La2FeIrSi4 [Amm2] by DFT (r2SCAN) -> Fermi-level density of states g(EF) in the presence of SOC 0.48 per eV per atom, E_coh (SOC) 5.44 eV/atom
Ba8NiAu2 [C2/m] by DFT (r2SCAN) -> Fermi-level density of states g(EF) in the presence of SOC 0.85 per eV per atom